With r²SCAN+rVV10, we obtain for NiSe2I (C2/m) an E_form of -0.21 eV atom⁻¹.
Calculations on the (010) MnNaF4 surface (#14) (outermost layer F, subsurface F, from the bulk band edges) with DFT-HSE06 yield an ionization potential of 8.32 eV.
With DFT-r2SCAN, we obtain for the (111) HgCu2SiSe2S2 surface (#42) (outermost layer half a plane of Hg, subsurface S and, on the other side, outermost layer half a plane of Hg, subsurface Se) an average surface energy of 0.40 J m⁻² and a mean direction-averaged surface stress (tensile positive) of -0.2 N/m.
Calculations on the (10-10) surface of HfCo6Ge6 (P6/mmm) (ending in HfCo2Ge2 over 2 Ge and, on the other side, ending in 2 Ge over 4 Co) with DFT-r2SCAN yield an average surface energy of 1.79 J m⁻² and a mean direction-averaged surface stress (tensile positive) of 1.8 N/m.
Calculations on an oxygen vacancy defect (Vac_O) in kermesite (antimony oxysulfide) (#2) (2i site at (0.07, 0.91, 0.07)) with r²SCAN+rVV10 with HSE06 band edges (remark: further charges may be stable) yield a charge-state transition level (2+/0) referenced to the VBM of 1.74 eV and a charge-state transition level (2+/0) under the CBM of 0.22 eV.
With DFT-r2SCAN, we obtain for the (001) luzonite Cu3AsS4 surface (outermost layer half a plane of Cu, subsurface 2 S) a mean of the two principal surface stresses (tension positive) of -0.1 N/m.
Calculations on hydrogen in an interstitial position (H_i) in CuCaSb (#194) with r²SCAN with HSE06 band edges yield an acceptor ionization energy (0/1-) of 0.01 eV and a charge-state transition level (0/1-) under the CBM of 0.29 eV.
Calculations on the (001) surface of Rb2Cu(H2P2O7)2·2H2O (P-1) (ending in O over H) with DFT-r2SCAN yield a specific surface energy of 0.15 J m⁻².